compound, method, remark, result
P21/m HfSe3(001) on Fd-3m Si(110), r2SCAN+rVV10 with HSE06 band edges, -, valence band offset ΔEv (positive if lower in Si) -0.224 eV; conduction band offset ΔEc (positive if lower in Si) -0.514 eV
C2/m TaAs2(100) on P63/mmc MoS2(0001), r2SCAN+rVV10, -, shortest nearest-neighbour distance across the interface 2.78 Å; interface dipole 0.310 eV
P63/mmc C(0001) on I222 Ag2BaSnSe4(010), r2SCAN+rVV10, this method failed a lab check: work of separation, work of separation W_sep 0.201 J/m2
CH on Mo0.25W0.75Se2, r2SCAN+rVV10 with HSE06 band edges, this method failed a lab check: barrier for holes, valence band offset ΔEv (positive if lower in CH) 0.0508 eV